Computed values

compound & system & method & remark & result \\
\hline
gas-phase reaction WF6 + cyclo[OSiH2OSiH2] → W(OSiH2OSiH2F)F5 & second reactant: a molecular model of a siloxane ring of two Si; surface modeled: silica & PW6B95-D3(BJ)//ωB97X-D3(BJ) & not checked against measurements & reaction enthalpy at 298 K -177.0 kJ/mol \\
the gas-phase ligand exchange RhF6 + AlCl3 → RhClF5 + AlCl2F & - & ωB97M-V//ωB97X-D3(BJ) & not checked against measurements & reaction enthalpy at 298 K -76.7 kJ/mol; Gibbs energy of reaction at 100 °C and 1 bar -90.3 kJ/mol; Gibbs energy of reaction at 200 °C and 1 bar -93.9 kJ/mol; Gibbs energy of reaction at 300 °C and 1 bar -97.4 kJ/mol; Gibbs energy of reaction at 400 °C and 1 bar -101.0 kJ/mol \\
homogeneous gas-phase protolytic reaction between SiCl(CH$_3$)$_3$ and HCOOH producing Si(CH$_3$)$_3$(OCHO) and HCl & - & r2SCAN-D4//ωB97X-D3(BJ) & - & reaction enthalpy at 298 K 6.6 kJ/mol \\
the gas-phase ligand exchange SiHCl3 + SiH2I2 → SiCl3I + SiH3I & - & CCSD(T)//ωB97X-D3(BJ) & not checked against measurements & reaction enthalpy at 298 K 9.5 kJ/mol \\
gas-phase reaction SiH2(NMe2)2 + HF → SiH2F(NMe2) + HNMe2 & - & ωB97M-V//PBE0-D3(BJ) & not checked against measurements & reaction enthalpy at 298 K -84.7 kJ/mol; Gibbs energy of reaction at 298 K and 1 bar -93 kJ/mol; Gibbs energy of reaction at 500 K and 1 bar -100 kJ/mol; Gibbs energy of reaction at 700 K and 1 bar -106 kJ/mol \\
gas-phase reaction RuO4 + Si(OSiH3)3 → RuO3 + Si(O)(OSiH3)3 & second reactant: a molecular model of an E′ centre, which is a threefold Si with an unpaired electron; surface modeled: silica & r2SCAN-D4//ωB97X-D3(BJ) & not checked against measurements; the pair has a much lower bound form, so the molecule may stay on the site instead & reaction enthalpy at 298 K -46.0 kJ/mol \\
gas-phase reaction SiFI3 → SiFI + I2 & - & RPBE//PBE0-D3(BJ) & not checked against measurements & reaction enthalpy at 298 K 232.7 kJ/mol \\
gas-phase reaction TiCl3(StBu) → TiCl3(SH) + Me2C=CH2 & - & r2SCAN-D4//PBE0-D3(BJ) & not checked against measurements & reaction enthalpy at 298 K 83.9 kJ/mol \\
gas-phase reaction Al(C2H5)Br2 → Al(CH2)Br2 + CH3 & - & r2SCAN+rVV10//PBE0-D3(BJ) & not checked against measurements & reaction enthalpy at 298 K 318.0 kJ/mol \\
gas-phase reaction MoBr5 + NH3 → MoBr4(NH2) + HBr & - & PBE0-D3(BJ) & not checked against measurements & reaction enthalpy at 298 K 1.4 kJ/mol; reaction entropy at 298 K and 1 bar -8 J/(mol K) \\
the gas-phase reaction In(acac) + H2O → In(OH) + Hacac & acac: acetylacetonato & r2SCAN-D4//PBE0-D3(BJ) & not checked against measurements & reaction enthalpy at 298 K 71.5 kJ/mol \\
gas-phase silylation Ru(dmpd)2 + SiH4 → Ru(SiH3)(dmpd) + Hdmpd & Hdmpd: 2,4-dimethyl-1,3-pentadiene, dmpd: 2,4-dimethylpentadienyl & PBE0-D3(BJ)//ωB97X-D3(BJ) & not checked against measurements & reaction enthalpy at 298 K 183.7 kJ/mol \\